First-principles data

With rev-vdW-DF2, we obtain for In2SeS (P-6m2) (+1% biaxial strain in the (0001) plane) an average volume per atom of 28.8 Å3/atom.

With PBE, we obtain for trigonal indium gallium antimonide (In2GaSb3) (P3m1, trigonal) an average volume per atom of 34.4 Å3/atom.

With PBE, we obtain for Al4AsPO3 (P-6m2) an average volume per atom of 14.6 Å3/atom.

With PBEsol, we obtain for TaRu2Co (P4/mmm) an average volume per atom of 13.5 Å3/atom.

Calculations on trigonal Al6N3P2As (P3m1, trigonal) with LDA yield an average volume per atom of 14.9 Å3/atom.

With PBEsol, we obtain for Ni3In5Al (P3m1) an average volume per atom of 18.4 Å3/atom.

Calculations on rhombohedral Hf2CO (R-3m, rhombohedral) with SevenNet-l3i5 (machine-learned potential) yield an average volume per atom of 12.5 Å3/atom.

Calculations on rhombohedral HfSiC2 (R3m, rhombohedral) with PET-MAD-S 1.6+D3(BJ) (machine-learned potential) yield an average volume per atom of 13.0 Å3/atom.